Calculated properties

When a shorted capacitor of polar (Pca21) Hf0.5Zr0.5O2 (001) between TaN(001) electrodes (8 cation planes thick, ordered alloy, rock-salt TaN strained to fit the film, abrupt single-domain model, polarization counted from cubic fluorite, at the interface that the polarization points away from) is calculated with r2SCAN+rVV10 (remark: not checked against measurements; the electrode is strained by up to 6.9%; the film reconstructed here), the number of contacts per unit area between film Zr and electrode N atoms is 1.9 per nm², the d_min(Zr_film–N_electrode) is 2.34 Å, the average contact length d_avg from zirconium in the film to nitrogen in the electrode is 2.34 Å, the number of contacts per unit area between film Hf and electrode Ta atoms is 13.3 per nm², the d_min(Hf_film–Ta_electrode) is 3.20 Å and the average contact length d_avg from hafnium in the film to tantalum in the electrode is 3.53 Å.